DFT results

ferric molybdate [P-1] | r²SCAN+U shifted to the HSE06 gap | n (λ = 589 nm, E at 32° to c): 2.13 | n(589 nm) at 23° from the b axis: 2.15 | index of refraction at 60° to the a-axis for a wavelength of 589 nm: 2.20
C18H14O4S3 [P21] | r²SCAN+rVV10 shifted to the HSE06 gap | n (λ = 589 nm, E at 40° to c): 1.87 | nb(589 nm): 1.87 | index of refraction at 18° to the a-axis for a wavelength of 589 nm: 1.97
ErCoO3 [Pnma] | r²SCAN+U shifted to the HSE06 gap | refractive index n along [100] at λ = 589 nm: 2.49 | nb(589 nm): 2.43 | nc(589 nm): 2.44
hurlbutite (CaBe2P2O8) | r²SCAN shifted to the HSE06 gap | n (λ = 589 nm, E at 13° to c): 1.60 | nb(589 nm): 1.61 | index of refraction at 14° to the a-axis for a wavelength of 589 nm: 1.61; vs measured: refractive index = 1.601 (hurlbutite, single crystal, at 589 nm, middle principal value)
Ga2CuSe3I [Cm] | r²SCAN+rVV10 shifted to the HSE06 gap | nb(589 nm): 2.89 | index of refraction at 12° to the a-axis for a wavelength of 589 nm: 2.98 | n (λ = 589 nm, E at 22° to c): 3.05
MnScCl5 [C2/c] | r²SCAN+U+rVV10 shifted to the HSE06 gap | index of refraction at 11° to the a-axis for a wavelength of 589 nm: 1.83 | nb(589 nm): 1.83 | n (λ = 589 nm, E at 19° to c): 1.86
HZO [Cmmm] | r²SCAN shifted to the HSE06 gap | refractive index n along [100] at λ = 589 nm: 2.04 | nb(589 nm): 2.04 | nc(589 nm): 2.15
Sr2CdZrS5 [Cmc21] | r²SCAN shifted to the HSE06 gap | refractive index n along [100] at λ = 589 nm: 2.83 | nb(589 nm): 2.69 | nc(589 nm): 2.58
ScOF [Pnma] | r²SCAN shifted to the HSE06 gap | refractive index n along [100] at λ = 589 nm: 1.88 | nb(589 nm): 1.86 | nc(589 nm): 1.82
BaSr3Cu8(BO3)8 [P222] | r²SCAN shifted to the HSE06 gap | refractive index n along [100] at λ = 589 nm: 1.61 | nb(589 nm): 1.82 | nc(589 nm): 1.85
CrCoLiO4 [C2/c] | r²SCAN+U shifted to the HSE06 gap | n (λ = 589 nm, E at 55° to c): 2.89 | index of refraction at 11° to the a-axis for a wavelength of 589 nm: 3.29 | nb(589 nm): 3.41
AlNa2Br5 [Cmcm] | r²SCAN+rVV10 shifted to the HSE06 gap | refractive index n along [100] at λ = 589 nm: 1.80 | nb(589 nm): 1.78 | nc(589 nm): 1.81
Si(SeO3)2 [P21/c] | r²SCAN shifted to the HSE06 gap | nb(589 nm): 1.81 | n(589 nm) nearly ⊥ ab: 1.82 | index of refraction at 8° to the a-axis for a wavelength of 589 nm: 1.90
RbMnAsCl6 [P312] | r²SCAN+U+rVV10 shifted to the HSE06 gap | no(589 nm): 1.95 | nc(589 nm): 1.91
NiInPuO6 [P-31c] | r²SCAN+U shifted to the HSE06 gap | no(589 nm): 2.77 | nc(589 nm): 2.56
C2H2N8O3Pb [C2/c] | r²SCAN+rVV10 shifted to the HSE06 gap | nb(589 nm): 1.71 | n(589 nm) nearly ⊥ ab: 2.15 | index of refraction at 4° to the a-axis for a wavelength of 589 nm: 2.19